Crystal  Symmetry  Case  Functional  Remark  Result
adsorbed MoO2Cl2 on the hydroxylated (001) surface of monoclinic HfO2, with 7.6 bridging OH groups per nm²  -  molecular adsorption, coverage 0.95 nm⁻²  ωB97M-V//r2SCAN+rVV10  not checked against measurements  adsorption energy (negative if bound) -2.11 eV
hydroxyl-terminated α-Al2O3(0001) (15.3 μ-OH/nm²)  -  band of the Hf-O stretch of O bonded to two Al and Hf (mixed with the skeletal bend at Al bonded to six O; Al-O stretch of O bonded to two Al and Hf; one mode per cell) at the reacting site after the step O-H* + HfI4 → O-HfI3* + HI, cell area 1.4 nm²  r2SCAN+rVV10  such values missed their lab check in r2SCAN+rVV10; the product may have lower forms  harmonic wavenumber 771 cm-1; harmonic wavenumber with D in place of H 769 cm-1
SiH(NMe2)3 adsorbed on amorphous InGaZnO4 with 6.9 OH per nm²  -  coverage 0.86 per nm², intact  RPBE-D3//r2SCAN+rVV10  not checked against measurements; one small patch, and a learned potential made the glass; the surface is metastable, as it has a lower form; at best metastable, as a reacted form is lower in r2SCAN+rVV10  adsorption energy (negative if bound) -0.98 eV
wurtzite GaN  P63mc  La on Ga's site, neutral  HSE06 (partly with r2SCAN force constants) + T-matrix  not checked against measurements; from a small supercell, whose images affect the defect strongly  resonant phonon-scattering frequency 2.6 THz
atomic N adsorbed on Ni-terminated δ-Ni2Si(100) (axes b < a < c)  -  -  r2SCAN+rVV10//rev-vdW-DF2  the same calculation in rev-vdW-DF2 missed its lab check  formation energy (against NH3(g) and H2(g)) 0.92 eV
rocksalt magnesium oxide  -  vacancy-H pair (V(Mg)–H(i)), charge state +1, S = 1, approximately Cs symmetry  DD-PBE0 on HSE06 geometries  HSE06, which gave the structure, may spread the hole too far  net spin on all the H atoms 0.00 electrons; net spin on all the Mg atoms -0.03 electrons; net spin on all the O atoms 2.04 electrons
IrAl  Pm-3m  P migration by the interstitial mechanism  r2SCAN+rVV10 on rescaled r2SCAN geometries  not checked against measurements; the real crystal is probably full of vacancies, unlike this ideal one; the small cell strains the interstitial, raising its energy; the small cell strains the saddle, raising its energy  migration barrier for diffusion in three dimensions (without zero-point energy) 0.63 eV; migration barrier for diffusion in three dimensions (with zero-point energy from r2SCAN) 0.61 eV
the gas-phase ion-pair formation e⁻ + TiH2Cl → TiH2⁺ (rearranged) + Cl⁻ + e⁻  -  -  CCSD(T)//ωB97X-D3(BJ)  not checked against measurements  thermochemical threshold energy at 0 K 8.43 eV
CeO2 (cerium dioxide)  Fm-3m, No. 225  decohesion between adjacent (111) planes, CaF2-type, interlayer spacing 1.57 Å at the cut, O termination on both faces  r2SCAN  not checked against measurements  relaxed work of separation (both faces together, in the 1×1 cell) 1.716 J/m²; rigid work of separation (both faces together, unrelaxed) 1.734 J/m²; peak traction (in rigid separation) 14.7 GPa; opening at the peak traction 0.41 Å; rigid work of separation per broken bond 0.28 eV
alpha-quartz SiO2  P3221  vacancy of O next to a vacancy of Si, net spin 0 μB at charge 0 and 1 μB at charge -1, in a metastable form at charge -1  HSE06  -  mass-weighted displacement ΔQ between the charge states (0/-1) 7.56 amu^½ Å; largest displacement of an atom between the charge states (0/-1) 0.89 Å
Cp adsorbed on Co(0001)  -  -  optB88-vdW//rev-vdW-DF2  the same calculation in rev-vdW-DF2 missed its lab check  formation energy (against CH4(g) and H2(g)) 4.37 eV
clean Si(001)-2×1, strained by −3.0% in its plane  -  reaction Ge2H6(g) → GeH3* + GeH3* (dissociative adsorption; the two halves go to facing atoms of two dimer rows) at whichever two nearby dimer atoms give the lowest path (bare Si and bare Si), 2.22 nm² cell  rev-vdW-DF2//r2SCAN+rVV10  not checked against measurements  adsorption energy before reaction (negative if bound) -0.67 eV; reaction energy (from the separated reactants to the product, at the best site found) -2.29 eV